wurtzite gallium nitride, F on the N site neighboring Mn on the Ga site, charge +1, spin 5/2, about Cs symmetry, nucleus: Mn with 3 N at 2.02 to 2.03 Å and 1 F at 2.29 Å, part of the defect and with the most spin by DD-PBE0 on HSE06 geometries (remark: transition-metal guests' couplings missed their lab check; the orbital term is left out, and may be large) -> isotropic part of the manganese-55 hyperfine interaction -54.3 MHz, A_aniso(⁵⁵Mn) (A∥ = A_iso + 2A_aniso) -4.61 MHz